Relaxed structures from a DFT study of Ta substituting for Al at the Σ5 (310)[001] symmetric tilt grain boundary in θ-CuAl2

They can include metastable forms and reference structures, such as a clean host or a free molecule. Learned potentials proposed many of the starting structures, and made any amorphous part.

A periodic cell (Al111Cu56Ta), relaxed in r2SCAN with the first 28 atoms held:
168
Lattice="9.5995 0 0 -2.3999 9.4891 0 0 0 26.7024" pbc="T T T"
Cu 1.197 1.057 0
Cu 3.603 1.057 0
Cu 5.996 1.057 0
Cu 8.403 1.057 0
Al 0 3.394 0
Al 4.8 3.394 0
Al 2.4 5.23 0
Al 7.2 5.23 0
Al 0 6.384 0
Al 4.8 6.384 0
Al 2.4 8.301 0
Al 7.2 8.301 0
Al 0 8.804 1.514
Al 4.8 8.804 1.514
Al 2.4 2.554 1.641
Al 7.2 2.554 1.641
Cu -1.173 4.744 1.987
Cu 1.174 4.744 1.987
Cu 3.627 4.744 1.987
Cu 5.973 4.744 1.987
Cu -1.173 4.744 24.716
Cu 1.174 4.744 24.716
Cu 3.627 4.744 24.716
Cu 5.973 4.744 24.716
Al 2.4 2.554 25.062
Al 7.2 2.554 25.062
Al 0 8.804 25.188
Al 4.8 8.804 25.188
Al -0.001 0.73 2.244
Al 4.801 0.731 2.247
Al 2.398 6.947 2.273
Al 7.202 6.946 2.274
Al -0.005 3.114 3.518
Al 4.794 3.117 3.516
Al -0.001 6.301 3.622
Al 4.798 6.303 3.619
Cu -1.198 8.561 3.787
Cu 1.192 8.562 3.789
Cu 3.6 8.561 3.786
Cu 5.994 8.561 3.786
Al 2.397 1.304 4.078
Al 7.199 1.302 4.077
Al 2.396 4.501 4.216
Al 7.195 4.496 4.213
Al 2.384 6.933 5.383
Al 7.185 6.927 5.374
Al -0.004 0.591 5.465
Al 4.794 0.594 5.46
Cu 1.193 2.831 5.727
Cu 3.591 2.829 5.729
Cu 5.992 2.828 5.73
Cu 8.39 2.828 5.73
Al -0.015 5.073 6.007
Al 4.786 5.077 6.002
Al -0.017 8.272 6.05
Al 4.79 8.276 6.042
Al 2.373 1.188 7.275
Al 7.191 1.184 7.278
Al 2.385 4.405 7.338
Al 7.182 4.41 7.338
Cu -1.223 6.649 7.617
Cu 1.176 6.646 7.63
Cu 3.577 6.652 7.626
Cu 5.977 6.655 7.615
Al 2.372 8.875 7.878
Al 7.183 8.882 7.891
Al -0.017 2.527 7.964
Al 4.782 2.546 7.965
Al -0.025 4.968 9.142
Al 4.769 4.984 9.133
Al -0.02 8.154 9.295
Al 4.766 8.179 9.268
Cu 3.564 0.903 9.521
Cu 5.982 0.914 9.523
Cu 1.184 0.893 9.566
Cu 8.366 0.907 9.565
Al 2.374 3.166 9.697
Al 7.173 3.181 9.697
Al 7.185 6.348 9.831
Al 2.357 6.38 9.861
Al 4.767 2.558 11.002
Al -0.028 2.478 11.07
Al 7.17 8.714 11.103
Al 2.368 8.777 11.124
Cu 3.541 4.742 11.337
Cu 5.995 4.752 11.344
Cu 1.201 4.659 11.374
Cu 8.338 4.664 11.381
Al -0.035 6.839 11.725
Al 4.776 6.899 11.698
Al 2.383 0.611 11.842
Al 7.16 0.602 11.837
Al -0.026 1.088 13.354
Ta 4.769 1.256 13.352
Al 2.425 3.02 13.359
Al 7.115 3.018 13.359
Al -0.029 4.103 13.353
Al 4.766 4.186 13.354
Al 2.383 5.997 13.352
Al 7.152 6.014 13.351
Cu -1.236 8.347 13.352
Cu 1.166 8.312 13.352
Cu 3.567 8.314 13.354
Cu 5.976 8.354 13.355
Al 2.382 0.606 14.864
Al 7.158 0.601 14.872
Al -0.039 6.839 14.98
Al 4.77 6.896 15.008
Cu 1.197 4.661 15.333
Cu 8.334 4.667 15.324
Cu 3.536 4.745 15.369
Cu 5.992 4.753 15.364
Al -0.029 2.48 15.633
Al 7.171 8.716 15.606
Al 2.364 8.781 15.581
Al 4.762 2.56 15.703
Al 2.354 6.381 16.847
Al 7.184 6.349 16.876
Al 2.368 3.166 17.007
Al 7.164 3.181 17.011
Cu 1.181 0.895 17.137
Cu 8.362 0.908 17.141
Cu 3.559 0.903 17.183
Cu 5.978 0.913 17.182
Al -0.02 8.156 17.409
Al 4.765 8.182 17.441
Al -0.027 4.972 17.565
Al 4.765 4.985 17.574
Al -0.019 2.531 18.738
Al 4.782 2.545 18.739
Al 2.366 8.874 18.826
Al 7.178 8.882 18.814
Cu 1.174 6.647 19.074
Cu -1.225 6.653 19.087
Cu 3.574 6.655 19.081
Cu 5.974 6.654 19.091
Al 2.367 1.19 19.427
Al 7.188 1.183 19.427
Al 2.382 4.408 19.364
Al 7.181 4.412 19.369
Al -0.018 5.073 20.695
Al 4.779 5.078 20.704
Al -0.015 8.276 20.652
Al 4.789 8.276 20.663
Cu 1.19 2.832 20.977
Cu 3.588 2.827 20.97
Cu 5.99 2.83 20.974
Cu 8.387 2.827 20.973
Al -0.005 0.591 21.238
Al 4.794 0.594 21.244
Al 2.383 6.935 21.321
Al 7.184 6.927 21.33
Al 2.395 4.498 22.487
Al 7.195 4.495 22.49
Al 2.393 1.304 22.625
Al 7.195 1.303 22.628
Cu -1.198 8.561 22.914
Cu 1.192 8.562 22.916
Cu 3.601 8.559 22.916
Cu 5.995 8.561 22.919
Al 0.002 6.301 23.079
Al 4.8 6.302 23.081
Al -0.006 3.114 23.186
Al 4.793 3.119 23.186
Al 2.398 6.947 24.43
Al 7.201 6.945 24.429
Al -0.001 0.727 24.459
Al 4.802 0.728 24.456

A periodic cell (Al111Cu56Ta), relaxed in r2SCAN with the first 28 atoms held:
168
Lattice="9.5995 0 0 -2.3999 9.4891 0 0 0 26.7024" pbc="T T T"
Cu 1.197 1.057 0
Cu 3.603 1.057 0
Cu 5.996 1.057 0
Cu 8.403 1.057 0
Al 0 3.394 0
Al 4.8 3.394 0
Al 2.4 5.23 0
Al 7.2 5.23 0
Al 0 6.384 0
Al 4.8 6.384 0
Al 2.4 8.301 0
Al 7.2 8.301 0
Al 0 8.804 1.514
Al 4.8 8.804 1.514
Al 2.4 2.554 1.641
Al 7.2 2.554 1.641
Cu -1.173 4.744 1.987
Cu 1.174 4.744 1.987
Cu 3.627 4.744 1.987
Cu 5.973 4.744 1.987
Cu -1.173 4.744 24.716
Cu 1.174 4.744 24.716
Cu 3.627 4.744 24.716
Cu 5.973 4.744 24.716
Al 2.4 2.554 25.062
Al 7.2 2.554 25.062
Al 0 8.804 25.188
Al 4.8 8.804 25.188
Al 0 0.731 2.245
Al 4.799 0.729 2.245
Al 2.398 6.949 2.275
Al 7.198 6.949 2.275
Al -0.004 3.116 3.522
Al 4.791 3.116 3.523
Al -0.002 6.304 3.614
Al 4.796 6.304 3.618
Cu -1.2 8.563 3.788
Cu 1.192 8.565 3.791
Cu 3.599 8.565 3.795
Cu 5.99 8.568 3.794
Al 2.394 1.311 4.085
Al 7.197 1.312 4.076
Al 2.395 4.498 4.219
Al 7.197 4.496 4.216
Al 2.388 6.936 5.379
Al 7.179 6.932 5.377
Al -0.009 0.592 5.468
Al 4.793 0.6 5.467
Cu 1.189 2.834 5.745
Cu 3.587 2.837 5.747
Cu 5.99 2.835 5.736
Cu 8.386 2.827 5.739
Al -0.02 5.074 5.998
Al 4.78 5.086 6.005
Al -0.015 8.28 6.047
Al 4.784 8.296 6.063
Al 2.381 1.188 7.289
Al 7.175 1.206 7.315
Al 7.18 4.412 7.344
Al 2.378 4.408 7.369
Cu -1.225 6.649 7.609
Cu 1.173 6.649 7.607
Cu 3.573 6.664 7.622
Cu 5.973 6.658 7.625
Al 2.38 8.898 7.887
Al 7.166 8.89 7.895
Al -0.02 2.555 7.975
Al 4.779 2.559 7.975
Al -0.025 4.999 9.143
Al 4.763 5.002 9.143
Al -0.028 8.179 9.26
Al 4.764 8.198 9.28
Cu 1.172 0.914 9.534
Cu 3.572 0.921 9.537
Cu 5.971 0.96 9.594
Cu 8.364 0.95 9.59
Al 7.169 3.209 9.745
Al 2.373 3.165 9.774
Al 2.364 6.389 9.828
Al 7.178 6.383 9.83
Al 0.024 2.56 11.09
Al 4.715 2.573 11.122
Al 2.355 8.76 11.094
Al 7.182 8.765 11.101
Cu 3.539 4.774 11.349
Cu 8.341 4.745 11.371
Cu 1.195 4.761 11.357
Cu 6 4.768 11.363
Al -0.038 6.941 11.684
Al 4.777 6.971 11.713
Al 2.374 0.639 11.799
Al 7.163 0.745 11.862
Al 7.161 6.117 13.349
Al 0.067 1.185 13.354
Al 4.681 1.161 13.356
Ta 2.397 2.99 13.358
Al 7.15 3.19 13.354
Al -0.015 4.256 13.354
Al 4.757 4.359 13.354
Al 2.364 6.051 13.35
Cu -1.241 8.385 13.352
Cu 1.177 8.357 13.353
Cu 3.56 8.459 13.354
Cu 5.971 8.498 13.351
Al 7.166 0.746 14.842
Al 2.37 0.632 14.906
Al -0.042 6.941 15.021
Al 4.777 6.975 14.995
Cu 1.194 4.764 15.349
Cu 5.998 4.773 15.346
Cu 8.338 4.751 15.333
Cu 3.537 4.779 15.357
Al 0.017 2.564 15.614
Al 4.715 2.578 15.588
Al 2.353 8.762 15.614
Al 7.174 8.771 15.601
Al 2.369 3.167 16.932
Al 2.36 6.39 16.88
Al 7.178 6.388 16.875
Al 7.163 3.212 16.963
Cu 5.968 0.963 17.11
Cu 8.361 0.954 17.115
Cu 1.169 0.914 17.167
Cu 3.569 0.923 17.17
Al -0.025 8.183 17.447
Al 4.765 8.206 17.43
Al -0.028 5.003 17.561
Al 4.763 5.005 17.565
Al -0.02 2.559 18.727
Al 4.777 2.561 18.729
Al 2.375 8.902 18.82
Al 7.163 8.893 18.81
Cu -1.225 6.652 19.096
Cu 1.173 6.651 19.099
Cu 3.573 6.669 19.084
Cu 5.973 6.661 19.081
Al 2.383 4.411 19.335
Al 2.381 1.186 19.415
Al 7.172 1.209 19.39
Al 7.18 4.415 19.359
Al 4.785 8.3 20.642
Al -0.023 5.076 20.708
Al 4.779 5.088 20.7
Al -0.014 8.283 20.656
Cu 1.189 2.835 20.956
Cu 3.586 2.838 20.957
Cu 5.989 2.839 20.967
Cu 8.386 2.827 20.963
Al -0.008 0.593 21.234
Al 4.793 0.604 21.238
Al 2.387 6.939 21.326
Al 7.178 6.932 21.328
Al 2.396 4.499 22.483
Al 7.198 4.496 22.488
Al 2.391 1.311 22.618
Al 7.192 1.313 22.625
Cu -1.2 8.563 22.913
Cu 1.192 8.566 22.915
Cu 3.599 8.567 22.907
Cu 5.991 8.568 22.913
Al -0.001 6.304 23.089
Al 4.799 6.307 23.087
Al -0.004 3.12 23.179
Al 4.794 3.12 23.18
Al 2.399 6.949 24.428
Al 7.197 6.947 24.428
Al 0 0.733 24.456
Al 4.801 0.73 24.456

A periodic cell (Al111Cu56Ta), relaxed in r2SCAN with the first 28 atoms held:
168
Lattice="9.5995 0 0 -2.3999 9.4891 0 0 0 26.7024" pbc="T T T"
Cu 1.197 1.057 0
Cu 3.603 1.057 0
Cu 5.996 1.057 0
Cu 8.403 1.057 0
Al 0 3.394 0
Al 4.8 3.394 0
Al 2.4 5.23 0
Al 7.2 5.23 0
Al 0 6.384 0
Al 4.8 6.384 0
Al 2.4 8.301 0
Al 7.2 8.301 0
Al 0 8.804 1.514
Al 4.8 8.804 1.514
Al 2.4 2.554 1.641
Al 7.2 2.554 1.641
Cu -1.173 4.744 1.987
Cu 1.174 4.744 1.987
Cu 3.627 4.744 1.987
Cu 5.973 4.744 1.987
Cu -1.173 4.744 24.716
Cu 1.174 4.744 24.716
Cu 3.627 4.744 24.716
Cu 5.973 4.744 24.716
Al 2.4 2.554 25.062
Al 7.2 2.554 25.062
Al 0 8.804 25.188
Al 4.8 8.804 25.188
Al 0 0.738 2.244
Al 4.8 0.738 2.242
Al 2.4 6.954 2.274
Al 7.196 6.953 2.273
Al -0.007 3.122 3.522
Al 4.796 3.12 3.521
Al -0.004 6.315 3.608
Al 4.798 6.315 3.607
Cu -1.202 8.575 3.786
Cu 1.19 8.578 3.784
Cu 3.601 8.576 3.787
Cu 5.992 8.578 3.789
Al 2.395 1.322 4.073
Al 7.195 1.323 4.08
Al 2.396 4.511 4.21
Al 7.194 4.508 4.216
Al 2.385 6.954 5.36
Al 7.182 6.953 5.368
Al -0.007 0.616 5.46
Al 4.792 0.61 5.462
Cu 3.587 2.847 5.73
Cu 5.991 2.846 5.74
Cu 8.386 2.847 5.742
Cu 1.192 2.853 5.728
Al -0.021 5.096 5.996
Al 4.785 5.094 5.99
Al -0.014 8.321 6.042
Al 4.784 8.325 6.048
Al 2.38 1.226 7.292
Al 7.182 1.228 7.319
Al 2.383 4.435 7.333
Al 7.177 4.433 7.35
Cu -1.227 6.692 7.596
Cu 1.176 6.688 7.589
Cu 3.577 6.687 7.584
Cu 5.973 6.686 7.593
Al 2.38 8.923 7.898
Al 7.169 8.93 7.885
Al -0.017 2.58 7.968
Al 4.782 2.575 7.971
Al -0.038 5.04 9.108
Al 4.774 5.026 9.094
Al -0.033 8.218 9.246
Al 4.776 8.217 9.252
Cu 1.181 0.957 9.544
Cu 3.564 0.958 9.546
Cu 5.977 0.965 9.598
Cu 8.37 0.967 9.592
Al 2.37 3.225 9.711
Al 7.166 3.215 9.742
Al 2.368 6.445 9.784
Al 7.17 6.424 9.803
Al 0.022 2.598 11.048
Al 4.71 2.606 11.062
Al 2.375 8.793 11.104
Al 7.168 8.781 11.096
Cu 1.2 4.828 11.305
Cu 3.525 4.832 11.29
Cu 5.978 4.815 11.318
Cu 8.354 4.806 11.335
Al -0.031 6.99 11.684
Al 4.769 7.007 11.695
Al 2.376 0.668 11.825
Al 7.176 0.698 11.862
Al 7.132 3.307 12.988
Al 0.024 1.206 13.335
Al 4.729 1.214 13.338
Al 0.026 4.284 13.305
Al 4.703 4.443 13.305
Al 2.357 6.117 13.342
Al 7.162 6.162 13.352
Cu -1.234 8.423 13.36
Cu 1.182 8.43 13.357
Cu 3.578 8.501 13.351
Cu 5.961 8.488 13.351
Al 2.401 3.04 13.563
Ta 7.176 1.291 14.743
Al 2.375 0.574 14.939
Al -0.026 6.914 14.989
Al 4.76 6.964 14.982
Cu 1.19 4.704 15.339
Cu 5.998 4.691 15.303
Cu 8.332 4.673 15.29
Cu 3.547 4.718 15.353
Al 2.524 8.885 15.571
Al 7.016 8.872 15.57
Al 0.008 2.478 15.672
Al 4.741 2.491 15.664
Al 2.377 6.421 16.819
Al 7.163 6.397 16.809
Al 2.37 3.134 16.977
Al 7.17 3.159 17.009
Cu 1.185 0.871 17.199
Cu 3.567 0.884 17.202
Cu 5.979 0.919 17.231
Cu 8.368 0.911 17.233
Al -0.021 8.137 17.418
Al 4.774 8.177 17.429
Al -0.042 4.969 17.544
Al 4.78 4.978 17.55
Al -0.015 2.521 18.764
Al 4.782 2.538 18.761
Al 2.376 8.857 18.839
Al 7.171 8.852 18.839
Cu -1.226 6.62 19.063
Cu 1.181 6.617 19.067
Cu 3.575 6.624 19.075
Cu 5.974 6.622 19.067
Al 2.384 4.377 19.332
Al 2.383 1.163 19.446
Al 7.183 4.389 19.37
Al 7.178 1.175 19.466
Al -0.012 8.239 20.65
Al -0.017 5.067 20.699
Al 4.779 5.064 20.7
Al 4.787 8.246 20.653
Cu 1.19 2.819 20.973
Cu 3.588 2.816 20.972
Cu 5.99 2.827 20.995
Cu 8.389 2.824 20.994
Al -0.008 0.58 21.246
Al 4.796 0.581 21.252
Al 2.383 6.91 21.319
Al 7.186 6.921 21.315
Al 2.397 4.487 22.489
Al 7.198 4.491 22.497
Al 2.393 1.289 22.627
Al 7.193 1.293 22.639
Cu -1.199 8.548 22.909
Cu 1.194 8.549 22.914
Cu 3.602 8.546 22.917
Cu 5.993 8.55 22.918
Al 0.003 6.296 23.083
Al 4.798 6.295 23.082
Al 0 3.109 23.194
Al 4.791 3.11 23.194
Al 2.397 6.941 24.431
Al 7.198 6.943 24.429
Al 0.003 0.72 24.456
Al 4.801 0.72 24.459

A periodic cell (Al111Cu56Ta), relaxed in r2SCAN with the first 28 atoms held:
168
Lattice="9.5995 0 0 -2.3999 9.4891 0 0 0 26.7024" pbc="T T T"
Cu 1.197 1.057 0
Cu 3.603 1.057 0
Cu 5.996 1.057 0
Cu 8.403 1.057 0
Al 0 3.394 0
Al 4.8 3.394 0
Al 2.4 5.23 0
Al 7.2 5.23 0
Al 0 6.384 0
Al 4.8 6.384 0
Al 2.4 8.301 0
Al 7.2 8.301 0
Al 0 8.804 1.514
Al 4.8 8.804 1.514
Al 2.4 2.554 1.641
Al 7.2 2.554 1.641
Cu -1.173 4.744 1.987
Cu 1.174 4.744 1.987
Cu 3.627 4.744 1.987
Cu 5.973 4.744 1.987
Cu -1.173 4.744 24.716
Cu 1.174 4.744 24.716
Cu 3.627 4.744 24.716
Cu 5.973 4.744 24.716
Al 2.4 2.554 25.062
Al 7.2 2.554 25.062
Al 0 8.804 25.188
Al 4.8 8.804 25.188
Al -0.001 0.725 2.241
Al 4.801 0.732 2.249
Al 2.399 6.941 2.265
Al 7.195 6.944 2.27
Al -0.007 3.105 3.507
Al 4.795 3.115 3.536
Al -0.001 6.294 3.612
Al 4.795 6.289 3.621
Cu 3.599 8.543 3.783
Cu 5.99 8.548 3.79
Cu -1.199 8.551 3.78
Cu 1.19 8.551 3.775
Al 2.401 1.297 4.074
Al 7.191 1.296 4.076
Al 2.399 4.477 4.213
Al 7.193 4.485 4.222
Al -0.008 0.588 5.44
Al 4.793 0.578 5.444
Al 2.387 6.909 5.371
Al 7.181 6.92 5.379
Cu 1.19 2.821 5.71
Cu 8.387 2.816 5.719
Cu 3.591 2.812 5.765
Cu 5.987 2.814 5.768
Al -0.022 5.052 5.999
Al 4.786 5.05 6.007
Al 4.785 8.231 6.046
Al -0.017 8.256 6.031
Al 2.363 1.167 7.248
Al 7.199 1.152 7.253
Al 2.353 4.367 7.371
Al 7.206 4.376 7.382
Cu -1.223 6.644 7.596
Cu 1.173 6.62 7.587
Cu 3.582 6.58 7.627
Cu 5.971 6.608 7.636
Al 2.387 8.824 7.826
Al 7.169 8.86 7.851
Al 4.787 2.52 8.024
Al -0.02 2.56 7.952
Al -0.027 4.992 9.138
Al 4.772 4.941 9.195
Al -0.037 8.167 9.224
Al 4.78 8.152 9.253
Cu 5.996 0.847 9.466
Cu 1.171 0.926 9.497
Cu 3.556 0.856 9.456
Cu 8.378 0.921 9.508
Al 2.392 3.186 9.786
Al 7.152 3.19 9.784
Al 7.206 6.449 9.831
Al 2.342 6.482 9.83
Al -0.028 2.595 10.989
Ta 4.771 2.534 11.111
Al 7.176 8.841 11.099
Al 2.375 8.88 11.159
Cu 1.18 4.837 11.372
Cu 8.357 4.821 11.379
Cu 3.522 4.915 11.369
Cu 6.015 4.905 11.377
Al -0.027 7.014 11.727
Al 2.424 0.749 11.757
Al 7.12 0.764 11.775
Al 4.761 7.052 11.779
Al 2.477 3.13 13.063
Al 7.057 3.142 13.105
Al -0.011 1.291 13.331
Al -0.026 4.13 13.345
Al 4.761 4.372 13.345
Cu -1.231 8.535 13.332
Al 4.76 1.24 13.424
Al 2.364 6.156 13.383
Al 7.17 6.177 13.364
Cu 1.171 8.466 13.384
Cu 3.57 8.502 13.416
Cu 5.967 8.577 13.352
Al 2.384 0.785 14.877
Al 7.155 0.823 14.877
Al -0.051 6.986 14.979
Al 4.789 6.994 14.997
Cu 1.182 4.798 15.331
Cu 3.536 4.788 15.347
Cu 5.998 4.798 15.336
Cu 8.351 4.803 15.318
Al 2.368 8.817 15.631
Al 7.166 8.85 15.583
Al -0.031 2.589 15.663
Al 4.772 2.61 15.682
Al 7.166 6.442 16.846
Al 2.376 6.414 16.87
Al 2.359 3.235 16.979
Al 7.178 3.246 16.973
Cu 1.179 0.972 17.142
Cu 8.361 0.977 17.146
Cu 3.566 0.967 17.174
Cu 5.973 0.972 17.174
Al -0.023 8.221 17.426
Al 4.769 8.232 17.439
Al -0.036 5.044 17.566
Al 4.776 5.043 17.563
Al -0.019 2.596 18.737
Al 4.779 2.603 18.739
Al 2.367 8.927 18.829
Al 7.174 8.939 18.817
Cu -1.224 6.703 19.08
Cu 1.173 6.69 19.086
Cu 3.579 6.694 19.091
Cu 5.977 6.695 19.082
Al 2.378 1.234 19.412
Al 7.181 1.235 19.412
Al 2.383 4.444 19.359
Al 7.186 4.449 19.357
Al -0.02 5.106 20.692
Al 4.783 5.108 20.7
Al -0.013 8.318 20.654
Al 4.789 8.319 20.651
Cu 1.192 2.86 20.972
Cu 3.588 2.857 20.97
Cu 5.991 2.864 20.971
Cu 8.388 2.859 20.968
Al -0.006 0.62 21.24
Al 4.796 0.622 21.248
Al 2.384 6.958 21.322
Al 7.186 6.955 21.319
Al 2.397 4.519 22.487
Al 7.198 4.52 22.487
Al 2.393 1.323 22.62
Al 7.196 1.325 22.622
Cu -1.199 8.574 22.912
Cu 1.193 8.577 22.917
Cu 3.603 8.577 22.911
Cu 5.993 8.578 22.913
Al 0.001 6.313 23.085
Al 4.8 6.315 23.09
Al -0.006 3.125 23.181
Al 4.794 3.127 23.182
Al 2.402 6.954 24.429
Al 7.198 6.953 24.429
Al 0.002 0.736 24.459
Al 4.802 0.737 24.458

A periodic cell (Al111Cu56Ta), relaxed in r2SCAN with the first 28 atoms held:
168
Lattice="9.5995 0 0 -2.3999 9.4891 0 0 0 26.7024" pbc="T T T"
Cu 1.197 1.057 0
Cu 3.603 1.057 0
Cu 5.996 1.057 0
Cu 8.403 1.057 0
Al 0 3.394 0
Al 4.8 3.394 0
Al 2.4 5.23 0
Al 7.2 5.23 0
Al 0 6.384 0
Al 4.8 6.384 0
Al 2.4 8.301 0
Al 7.2 8.301 0
Al 0 8.804 1.514
Al 4.8 8.804 1.514
Al 2.4 2.554 1.641
Al 7.2 2.554 1.641
Cu -1.173 4.744 1.987
Cu 1.174 4.744 1.987
Cu 3.627 4.744 1.987
Cu 5.973 4.744 1.987
Cu -1.173 4.744 24.716
Cu 1.174 4.744 24.716
Cu 3.627 4.744 24.716
Cu 5.973 4.744 24.716
Al 2.4 2.554 25.062
Al 7.2 2.554 25.062
Al 0 8.804 25.188
Al 4.8 8.804 25.188
Al 0.001 0.728 2.247
Al 4.798 0.728 2.247
Al 2.401 6.946 2.275
Al 7.196 6.947 2.274
Al -0.004 3.117 3.517
Al 4.796 3.116 3.519
Al -0.003 6.301 3.618
Al 4.796 6.298 3.624
Cu -1.201 8.56 3.789
Cu 1.192 8.559 3.793
Cu 3.602 8.559 3.797
Cu 5.991 8.563 3.794
Al 2.398 1.306 4.074
Al 7.195 1.311 4.078
Al 2.397 4.499 4.218
Al 7.197 4.5 4.217
Al 2.388 6.933 5.394
Al 7.185 6.933 5.384
Al -0.004 0.594 5.461
Al 4.789 0.592 5.467
Cu 1.191 2.831 5.727
Cu 3.588 2.825 5.733
Cu 5.991 2.83 5.738
Cu 8.391 2.831 5.736
Al -0.015 5.082 6.004
Al 4.783 5.081 6.012
Al -0.01 8.279 6.05
Al 4.785 8.291 6.063
Al 2.383 1.192 7.293
Al 7.178 1.203 7.307
Al 2.382 4.414 7.338
Al 7.183 4.424 7.334
Cu -1.217 6.666 7.612
Cu 1.179 6.658 7.64
Cu 3.575 6.663 7.645
Cu 5.973 6.665 7.619
Al 2.379 8.893 7.892
Al 7.17 8.887 7.901
Al 4.782 2.541 7.971
Al -0.018 2.55 7.968
Al -0.035 4.994 9.124
Al 4.779 4.987 9.124
Al -0.036 8.15 9.33
Al 4.778 8.162 9.337
Cu 1.177 0.915 9.542
Cu 3.573 0.895 9.559
Cu 5.973 0.919 9.576
Cu 8.364 0.937 9.559
Al 2.372 3.16 9.697
Al 7.169 3.189 9.713
Al 7.174 6.401 9.829
Al 2.372 6.389 9.882
Al 4.772 2.57 11.049
Al -0.032 2.559 11.056
Al 7.168 8.785 11.111
Al 2.368 8.753 11.153
Cu 1.191 4.72 11.312
Cu 3.545 4.724 11.311
Cu 6.003 4.77 11.34
Cu 8.33 4.755 11.34
Al 2.364 0.781 11.826
Al 7.174 0.794 11.848
Al 0.014 6.942 11.802
Al 4.715 6.948 11.795
Al -0.02 1.272 13.355
Al 4.749 1.307 13.354
Al 2.368 3.201 13.358
Al 7.169 3.238 13.358
Al -0.015 4.48 13.354
Al 4.749 4.483 13.354
Ta 2.368 6.128 13.356
Al 7.162 6.185 13.35
Cu -1.244 8.523 13.354
Cu 5.973 8.524 13.353
Cu 1.156 8.582 13.353
Cu 3.575 8.58 13.352
Al 2.363 0.781 14.88
Al 7.173 0.792 14.86
Al 0.013 6.94 14.905
Al 4.719 6.949 14.912
Cu 1.19 4.719 15.397
Cu 3.546 4.725 15.398
Cu 6.002 4.771 15.369
Cu 8.329 4.758 15.365
Al 2.364 8.755 15.554
Al 7.166 8.787 15.597
Al -0.035 2.56 15.652
Al 4.772 2.571 15.655
Al 2.371 6.385 16.827
Al 7.172 6.4 16.878
Al 2.37 3.159 17.012
Al 7.167 3.19 16.995
Cu 3.571 0.897 17.147
Cu 5.972 0.917 17.127
Cu 8.363 0.939 17.149
Cu 1.176 0.914 17.161
Al -0.034 8.153 17.375
Al 4.781 8.165 17.372
Al -0.04 4.991 17.583
Al 4.778 4.989 17.586
Al -0.019 2.55 18.736
Al 4.779 2.543 18.732
Al 2.376 8.891 18.812
Al 7.17 8.889 18.806
Cu -1.218 6.667 19.094
Cu 1.177 6.657 19.065
Cu 3.574 6.664 19.063
Cu 5.973 6.667 19.089
Al 2.38 1.194 19.41
Al 7.178 1.202 19.4
Al 2.385 4.414 19.367
Al 7.182 4.426 19.371
Al 4.784 8.291 20.644
Al -0.017 5.08 20.699
Al 4.78 5.079 20.692
Al -0.011 8.28 20.653
Cu 1.19 2.831 20.976
Cu 3.587 2.823 20.972
Cu 5.989 2.83 20.965
Cu 8.389 2.831 20.968
Al -0.005 0.596 21.245
Al 4.793 0.592 21.236
Al 2.387 6.932 21.312
Al 7.182 6.932 21.322
Al 2.397 4.5 22.485
Al 7.196 4.5 22.485
Al 2.394 1.304 22.629
Al 7.19 1.308 22.623
Cu -1.2 8.559 22.914
Cu 1.193 8.558 22.911
Cu 3.602 8.557 22.906
Cu 5.992 8.562 22.914
Al 0 6.302 23.083
Al 4.8 6.298 23.078
Al -0.005 3.118 23.186
Al 4.795 3.116 23.183
Al 2.399 6.946 24.429
Al 7.198 6.945 24.428
Al 0.003 0.725 24.455
Al 4.8 0.723 24.455
